DFT results

At the ωB97X-D3(BJ) level, gaseous Cr(CO)5(OH2)⁺ (doublet, cation of: aquapentacarbonylchromium) shows a zero-point vibrational energy of 1.787 eV.
According to ωB97X-D3(BJ), gaseous Fe(OAc)3⁺ (triplet, cation of: tris(acetato)iron) has a zero-point vibrational energy of 4.274 eV.
According to ωB97X-D3(BJ), gaseous Ge(hmds)2 (name: bis(bis(trimethylsilyl)amido)germanium) has a zero-point vibrational energy of 12.596 eV.
At the ωB97X-D3(BJ) level, gaseous Cr(CO)4(NMe3)⁺ (quartet, cation of: tetracarbonyl(trimethylamine)chromium) (remark: a ground state's spin is unsure) shows a zero-point vibrational energy of 4.245 eV.